ZnSn2O3, two-dimensional crystal by GGA-PBE -> calculated band gap 2.03 eV
WSTe in R3m by HSE06@PBE -> calculated band gap 0.90 eV
LiFeP in P4/nmm, uniaxially strained by +4.5% along [110], zero transverse strain by TPSS -> calculated band gap 0.00 eV
aluminum phosphide in F-43m, with the lattice vectors of AlAs by DFT-LDA -> calculated band gap 1.64 eV [experimental value: unstrained AlP (F-43m): band gap = 2.52 eV (0 K, indirect)]